DFT results

Calculations on N_S in 1T-titanium disulphide [P-3m1] (under +1.5% of biaxial strain in the (0001) plane, 1 in 18) with vdW-DF2 (remark: doubtful: the average over energy may be far from the value at the Fermi level itself, and can even change the other way) yield a density of states within about 0.4 eV of the Fermi level of 0.162 states/eV per atom.

Calculations on ordered GaTe0.5Se0.5 [P3m1] with PBE+D3 yield a hole mass (harmonic mean over directions) of 0.174 m_e.

Calculations on RuIr [R-3m] with DFT-PBEsol yield a lattice constant a of 2.683 Å, a lattice constant c of 13.17 Å, a density of 17.80 g/cm³, a mean distance to the nearest neighbour of 2.683 Å and a shortest distance between two atoms of 2.683 Å.

With r2SCAN+rVV10, we obtain for Se2S [C2] (remark: doubtful: it includes the strain energy of another functional's geometry) an energy of mixing from Se and S in the P3221 structure of 26.83 meV/atom.

With GFN1-xTB (tight binding), we obtain for Si4Ge3C [P-43m] a density of states within about 0.4 eV of the Fermi level of 0.169 states/eV per atom, a highest zone-centre vibration of the computed cell of 428.7 cm⁻¹ and an energy of mixing from SiC and SiGe in the F-43m structure of 138.4 meV/atom.

With DFT-PBEsol, we obtain for RuNiAl2 [P4/mmm] an elastic constant C13 of 126.3 GPa, an elastic constant C33 of 336.3 GPa and an elastic constant C44 of 116.5 GPa.

With DFT-PBEsol, we obtain for neutral Va_Sc (site 2 of 2) in YSc2Al2N5 [R3m] (40-atom cell, from the pure elements) a defect formation energy of 9.44 eV.

Calculations on Ga2AlAs3(010) [Imm2] (18.1 Å film) with DFT-PBEsol yield an electron affinity of 4.30 eV.

With DFT-PBEsol, we obtain for PtCu2(100) [I4/mmm] (4.1 Å film) a work function of 5.06 eV.

With DFT-PBE, we obtain for a (11-20) film of NaCrSe2 (about 8 Å thick (on the ordered crystal's own axes)) a lattice constant a of 6.539 Å, a lattice constant b of 7.160 Å, a mean distance to the nearest neighbour of 2.574 Å and a height between the outermost atoms of 5.829 Å.

With DFT (LDA), we obtain for Al_Zn (site 2 of 3) in ordered Cd0.25Zn0.75O [P3m1] (8.33% Al) a lattice constant a of 3.239 Å, a lattice constant c of 10.87 Å, a mean distance from the doped site to its 4 nearest neighbours of 1.801 Å and a change in volume per atom of -0.329 %.

With DFT-r2SCAN, we obtain for anatase-type iridium(IV) oxide(110) (5.5 Å film) an ionization energy of 5.79 eV.